Computed values

orthorhombic Ti2V2CN3 [Cmmm] by PET-OMat-S (machine-learned potential) -> volume 9.3 Å³ per atom
orthorhombic In2AlAs3 [Imm2] by DFT (r2SCAN) -> volume 26.4 Å³ per atom